crystal; symmetry; case; theory; conduction-band effective mass [m0]
Ag3GeF7; R3m; -3% uniaxial strain along [11-20]; PBEsol; 0.45
Zn7S3Se4; Imm2, #44; under biaxial strain of +1% in the (001) plane; PBEsol; 0.12
NaLiRaSnS4; I-4, #82; -; PBEsol; 0.34
Cs2LiNF6; Fm-3m, #225; at p = 3 GPa; HSE06; 1.65